Within DFT (PBEsol), neutral Li<sub>Mg</sub> in Li<sub>2</sub>Mg in Cmcm (36-atom cell, Li-rich) (remark: doubtful: it includes the strain energy of another functional's geometry) is found to have a formation energy of -0.01 eV.